Simulation summary

According to MGGAC, NiAs-type MoN in P63/mmc (+1.8% shear strain between [11-20] and [1-100]) has a near-Fermi-level density of states (DOS, window half-width ≈ 0.2 eV) of 0.464 states/eV per atom and a Fermi-surface average of v_F of 6.970 10⁵ m/s.